First-principles data

1. Pb3Mg3Sb2WO14 (space group P321): DFT (PBE) formation enthalpy -1.77 eV per atom